Computed values

r2SCAN predicts that tetragonal Hf<sub>2</sub>ZrNbO<sub>8</sub> (P-4m2) (uniaxially strained by +1.5% along [110]) (remark: doubtful: the average over energy may be far from the value at the Fermi level itself, and can even change the other way) has a DOS within ~0.4 eV of E<sub>F</sub> of 0.255 states/eV per atom.
r2SCAN predicts that ZrCo6Ge6 (P6/mmm) has a DOS within ~0.4 eV of E<sub>F</sub> of 0.626 states/eV per atom.
PBE predicts that monoclinic Co<sub>3</sub>Ni<sub>3</sub>Sn<sub>4</sub>TeS<sub>3</sub> (Cm) (uniaxially strained by -1.6% along [010]) has a DOS within ~0.4 eV of E<sub>F</sub> of 0.648 states/eV per atom, an elastic strain energy of 1.404 meV/atom and a uniaxial stress (+ tensile, − compressive) of -1.830 GPa.
r2SCAN gives orthorhombic RbFe<sub>2</sub>S<sub>3</sub> (Cmcm) a DOS within ~0.4 eV of E<sub>F</sub> of 0.571 states/eV per atom, a spin polarization near the Fermi level of 45.13 % and a largest local spin magnetic moment μ<sub>spin</sub> of 2.275 Bohr magnetons.
PBEsol predicts that orthorhombic TiV<sub>2</sub>NbO<sub>8</sub> (Cmmm) has a DOS within ~0.4 eV of E<sub>F</sub> of 0.449 states/eV per atom, a spin polarization near the Fermi level of 90.60 % and a largest local spin magnetic moment μ<sub>spin</sub> of 1.317 Bohr magnetons.
LDA gives Ge2Si4C (Cm) (-3% biaxial strain in the (010) plane) a DOS within ~0.4 eV of E<sub>F</sub> of 0.087 states/eV per atom and a mean in-plane stress (negative in compression) of -7.776 GPa.
revPBE gives monoclinic ZrWSn<sub>2</sub>Se<sub>4</sub>S<sub>4</sub> (C2/m) (under biaxial strain of +1.5% in the (100) plane) (remark: doubtful: the average over energy may be far from the value at the Fermi level itself, and can even change the other way) a DOS within ~0.4 eV of E<sub>F</sub> of 0.466 states/eV per atom.
TPSS predicts that monoclinic HfMoO<sub>4</sub> (P2<sub>1</sub>) has a DOS within ~0.4 eV of E<sub>F</sub> of 0.379 states/eV per atom.